Simulation summary

tetragonal Sr2Pd3PtBi4 [P-4m2] by r2SCAN+rVV10 -> N(EF) with SOC 0.46 per eV per atom
hexagonal TiNb4Te8 [P6_3/mmc] by r2SCAN+rVV10 -> N(EF) with SOC 0.36 per eV per atom
monoclinic Y6BiP2Te3 [C2/m] by r2SCAN+rVV10 -> N(EF) with SOC 0.28 per eV per atom
tetragonal AuGa2Se4 [P-42m] by r2SCAN+rVV10 -> N(EF) with SOC 0.50 per eV per atom
cubic TiIrCuAl [F-43m] by DFT-r2SCAN -> N(EF) with SOC 0.84 per eV per atom, cohesive energy with SOC 5.35 eV atom⁻¹
hexagonal KMo3Te3 [P6_3/m] by r2SCAN+rVV10 -> N(EF) with SOC 0.11 per eV per atom
orthorhombic Nb12SnSb3 [Pmmm] by DFT-r2SCAN -> N(EF) with SOC 0.76 per eV per atom
rhombohedral Cu2AuSn4 [R-3m] by DFT-r2SCAN -> N(EF) with SOC 0.34 per eV per atom